Calculated properties

When Y2TaO5 in P4_2/m is calculated with r²SCAN, the E_form is -3.5 eV per atom. When Pt2CuHg2 in I4/mmm is calculated with r²SCAN, the E_form is 0.0 eV per atom. When orthorhombic SiP is calculated with r2SCAN+rVV10, the E_form is -0.2 eV per atom. Measurements on it find a formation enthalpy of -62 kJ/mol (298 K, relative to white phosphorus). When Hf2NbFe in P-3m1 (no spin) is calculated with r²SCAN, the E_form is 0.1 eV per atom. When Na5AlS4 in Pmc2_1 (spin polarisation off) is calculated with r2SCAN+rVV10, the E_form is -1.3 eV per atom. We ran r²SCAN on W5N6 in P6_3/mcm (spin polarisation off) and found that its E_form is -0.5 eV per atom. We ran r²SCAN on Be3N2 in R-3m and found that its E_form is -1.0 eV per atom. Experimentally, Be3N2 (α, Ia-3) has a formation enthalpy of -588.3 kJ/mol (single crystal, 298.15 K, reaction calorimetry). We ran r²SCAN on Ba4CuInBi4 in Pna2_1 and found that its E_form is -0.9 eV per atom. When Th2Fe9Si in P3m1 is calculated with r²SCAN, the E_form is -0.1 eV per atom. We ran r2SCAN+rVV10 on ZnMnCrTe3 in P4mm and found that its E_form is -0.4 eV per atom. We ran r2SCAN+rVV10 on YSnVS5 in P21/m and found that its E_form is -1.3 eV per atom. When InTiN2 in P3 is calculated with r²SCAN, the E_form is -0.9 eV per atom.